Computed values

β-Si3N4(0001) with 6.0 NH2 and 6.0 NH per nm², band of the antisymmetric N-H stretch of hydrogen-bonded NH2 bonded to two Si (one mode per cell) at the reacting site after the step N-MoCl4* + NH3 → N-MoCl3(NH2)* + HCl (earlier: MoCl5 binds at N-H and loses Cl as HCl; one surface proton had also moved), 1.5 nm² cell by r2SCAN+rVV10 (remark: not checked against measurements; the product may have lower forms) -> absolute IR intensity A per cell (E-field perpendicular to the surface) 0.4 km/mol
Q³ α-cristobalite SiO2(101) surface (4.9 SiOH nm⁻²), band of the bend of OH bonded to Si (the 2nd highest in wavenumber of 3 such; one mode per cell) at the reacting site after the step O-SiH2I* + H2O → O-SiH2(OH)* + HI (earlier: SiH2I2 binds at O-H and loses I as HI), in-plane cell area of 1.6 nm² by rev-vdW-DF2 (remark: not checked against measurements; the product may have lower forms) -> absolute IR intensity A per cell (E-field perpendicular to the surface) 18 km/mol
AlN(0001) with OH and H2O coadsorbed in a 3:1 ratio and occupying all top-layer Al sites, band of the O-H stretch of hydrogen-bonded OH2 bonded to Al (the 3rd highest in wavenumber of 6 such; one mode per cell), in-plane cell area of 1.0 nm² by PBEsol (remark: not checked against measurements; the slab has an unscreened polarization field; rough, from few k-points) -> infrared intensity per cell, sum of the two in-plane polarizations 1200 km/mol
otherwise H-covered Si(110), band of the Si-H stretch of SiH bonded to Si (one mode per cell) at the reacting site after the step Si2H5* → SiH* + SiH4(g) (at two bonded surface atoms (Si-Si2H5 and Si-H)), 1.3 nm² cell by PBEsol (remark: not checked against measurements; the product may have lower forms; rough, from few k-points) -> infrared intensity per cell, sum of the two in-plane polarizations 230 km/mol
hydroxylated monoclinic HfO2(-111) slab carrying 2.3 bridging and 2.3 terminal OH groups per square nanometer, band of the O-H stretch of hydrogen-bonded OH bonded to two Hf and Mo (one mode per cell) at the reacting site after the step Mo(CO)6 → Mo(CO)5* + CO, in-plane cell area of 1.3 nm² by r2SCAN+rVV10 (remark: not checked against measurements; the product may have lower forms) -> absolute IR intensity A per cell (E-field perpendicular to the surface) 0.0 km/mol
(OH + H)/Ge(100)-(2×1) with one pair on every dimer and all pairs oriented alike along the row, band of the O-H stretch of OH bonded to Ge (one mode per cell) at the reacting site after the step O-H* + SiMe3(NMe2) → O-SiMe3* + HNMe2, in-plane cell area of 1.3 nm² by r2SCAN+rVV10 (remark: not checked against measurements; this method's intensities are noisy on Si and Ge, and weak ones by twofold or more; the product may have lower forms) -> absolute IR intensity A per cell (E-field perpendicular to the surface) 24 km/mol
hydroxylated α-Al2O3(0001), with 15.3 bridging OH per nm², band of the Mo-O stretch of O bonded to Al and Mo (one mode per cell) at the reacting site before the step O-MoF5* + H2O → O-MoF4(OH)* + HF (earlier: MoF6 binds at O-H and loses F as HF), 1.4 nm² cell by rev-vdW-DF2 (remark: not checked against measurements) -> absolute IR intensity A per cell (E-field perpendicular to the surface) 140 km/mol